Simulation summary

Q: What does MACE-MPA-0 (machine-learned potential) give for WSnLi8O8 (space group P-1) (remark: doubtful: the cell and its end members may not have kept one structure)?
A: The energy of mixing from Li4WO4 and Li4SnO4 in the I4/m structure is -0.482 meV/atom.